Task: estimate the r²SCAN+rVV10 result for MgZnTe$_{2}$ (Pmn2$_{1}$).
Answer: elastic constant (C44) 15.1 GPa, elastic constant (C55) 14.6 GPa and elastic constant (C66) 15.7 GPa

Q: What does r²SCAN+U give for BaVO(H$_{2}$PO$_{4}$)(PO$_{4}$)·H$_{2}$O (P2$_{1}$/c)?
A: The mean Bader charge (Ba) is 1.73 e, the mean Bader charge (V) is 2.21 e, the mean Bader charge (H) is 0.65 e, the mean Bader charge (P) is 3.88 e and the mean Bader charge (O) is -1.43 e.

Task: estimate the r2SCAN meta-GGA result for Ca$_{2}$Au$_{9}$Zn$_{3}$ (C222).
Answer: states at Fermi level with spin-orbit coupling 0.29 per eV per atom

Task: estimate the r²SCAN+SOC result for CsRb$_{3}$Cl$_{4}$ (Pm$\bar{3}$m).
Answer: valence spin splitting 0.00 meV, valence spin splitting coefficient α 0.00 eV Å, conduction spin splitting 0.00 meV and conduction spin splitting coefficient α 0.00 eV Å